First-principles data

Compound, System, Theory, Remark, Result
SiO2 layer on Si(001), "Si dangling bond (backed by three Si, a model of the Pb1 centre) near the interface, 0.6 Å into the Si from interface 2, total charge 0, reaction: Si-H + HF → Si-F + H2", r²SCAN + harmonic transition-state theory, one path at one site in one model; only H's modes are counted; no tunnelling; not checked against measurements, factor by which the forward reaction is faster with hydrogen than with deuterium at 125 °C 3.4; factor by which the forward reaction is faster with hydrogen than with deuterium at 400 °C 2.3
a Si dangling bond (backed by two O and one Si) near the interface of SiO2 on Si0.75Ge0.25(110) strained to Si, "1.4 Å into the amorphous SiO2 from interface 1, total charge 0, reaction: Si-H → H in one of that atom's back bonds", r²SCAN + harmonic transition-state theory, one path at one site in one model; the bonds that change differ from those named; a lower spin state wasn't relaxed; only H's modes are counted; no tunnelling; the same calculation in HSE06 missed its lab check, factor by which the forward reaction is faster with hydrogen than with deuterium at 125 °C 1.8; factor by which the forward reaction is faster with hydrogen than with deuterium at 400 °C 1.6; H/D KIE for the reverse step at 125 °C 1.5; H/D KIE for the reverse step at 400 °C 1.5